Simulation summary

An F atom (bonded to 2 Ga of the surface) of reacted SF6 (split into F3S (with no bond to the surface) and 3 × F (on Ga)) on bare GaAs(110) (coverage 0.74 per nm²) was studied in PBEsol ΔSCF on r2SCAN+rVV10 geometries (remark: not checked against measurements; other products may be lower), where its core-level F 1s binding-energy shift (relative to F bonded to S in gaseous SF6) equals -5.32 eV.
Si–O bond cleavage in SiF3-OGa(OH)2(H2O) (gallium silicate cluster model) by HF with H3O⁺ in aqueous solution (1 M pre-complexed etchant, +3 explicit H2O, associative route) was studied in r2SCAN-D4/SMD//B3LYP-D4 (remark: this method missed its lab check; includes the metal's uptake of water; the metal may hold too few waters; forms with a further bridge, which can be much lower, were left out), where its Gibbs energy of the third intermediate relative to the separated reactants (adduct, 25 °C) equals -70.3 kJ/mol, its Gibbs energy of the fourth transition state relative to the separated reactants (Si-O breaks, 25 °C) equals -28.0 kJ/mol and its Gibbs energy of the product complex relative to the separated reactants (25 °C) equals -44.8 kJ/mol.